{"compound": "Sr3Ga2GeSi", "space_group": "C2", "system": "As substitutional on Ge, site fraction 1/5", "method": "r2SCAN+D3(BJ)", "remark": "doubtful: it includes the strain energy of another functional's geometry", "substitutional energy [eV]": -0.75}